rhombohedral Ag3VSeS3 (space group R3m, no. 160) by r²SCAN+rVV10 → shear modulus 8.7 GPa, Young's modulus 23.6 GPa, Poisson ratio 0.35, density 4.32 g/cm³, hydrostatic bulk modulus 25.7 GPa, universal anisotropy index 2.5
Er2Fe12P7 (space group Pm) by DFT (r2SCAN) → shear modulus 78.9 GPa, Young's modulus 195 GPa, Poisson ratio 0.23, density 7.63 g/cm³, hydrostatic bulk modulus 122 GPa, universal anisotropy index 0.27
tetragonal CuInSiTe4 (space group I-4, no. 82) by r²SCAN+rVV10 → shear modulus 18.1 GPa, Young's modulus 46.2 GPa, Poisson ratio 0.28, density 5.51 g/cm³, hydrostatic bulk modulus 34.4 GPa, universal anisotropy index 1.3
monoclinic Ga4GeS7 (space group Pc, no. 7) by DFT (r2SCAN) → shear modulus 22.3 GPa, Young's modulus 56.1 GPa, Poisson ratio 0.26, density 3.45 g/cm³, hydrostatic bulk modulus 37.7 GPa, universal anisotropy index 0.67
Sr2ScPd4Ge3 (space group P-4m2) by DFT (r2SCAN) → shear modulus 32.2 GPa, Young's modulus 86.5 GPa, Poisson ratio 0.34, density 7.07 g/cm³, hydrostatic bulk modulus 89.9 GPa, universal anisotropy index 0.34
BaCl2·2H2O (space group P21/c) by DFT (r2SCAN) → shear modulus 12.3 GPa, Young's modulus 32.6 GPa, Poisson ratio 0.33, density 3.11 g/cm³, hydrostatic bulk modulus 31.2 GPa, universal anisotropy index 0.75 [experimental value: density = 3.097 g/cm³ (listed as specific gravity)]
monoclinic Sr2LaAl2Sb4 (space group C2/m, no. 12) by r²SCAN+rVV10 → shear modulus 16.8 GPa, Young's modulus 44.3 GPa, Poisson ratio 0.31, density 5.10 g/cm³, hydrostatic bulk modulus 39.6 GPa, universal anisotropy index 1.2
YMgAu2Zn2 (space group P-3m1) by DFT (r2SCAN) → shear modulus 34.2 GPa, Young's modulus 91.2 GPa, Poisson ratio 0.33, density 9.33 g/cm³, hydrostatic bulk modulus 87.5 GPa, universal anisotropy index 0.43
monoclinic La4Ga2Sn5 (space group P2/m, no. 10) by DFT (r2SCAN) → shear modulus 40.9 GPa, Young's modulus 100 GPa, Poisson ratio 0.23, density 6.81 g/cm³, hydrostatic bulk modulus 60.9 GPa, universal anisotropy index 0.16
Ag4PdF5 (space group I4/m) by DFT (r2SCAN) → shear modulus 16.7 GPa, Young's modulus 46.1 GPa, Poisson ratio 0.38, density 7.16 g/cm³, hydrostatic bulk modulus 53.8 GPa, universal anisotropy index 1.1
hexagonal Ta2Mn3Ge (space group P63/mmc, no. 194) by DFT (r2SCAN) → shear modulus 119 GPa, Young's modulus 292 GPa, Poisson ratio 0.23, density 11.9 g/cm³, hydrostatic bulk modulus 180 GPa, universal anisotropy index 0.08
orthorhombic Sc3RuRh2Si3 (space group Amm2, no. 38) by DFT (r2SCAN) → shear modulus 92.7 GPa, Young's modulus 234 GPa, Poisson ratio 0.26, density 6.22 g/cm³, hydrostatic bulk modulus 163 GPa, universal anisotropy index 0.30